Simulation summary

According to r2SCAN+rVV10, Tl$_{6}$I$_{5}$F (C2/m) has a computed smallest valence-to-conduction band separation at the same k-point of 1.93 eV and a computed E$_{g}$^SOC of 1.65 eV.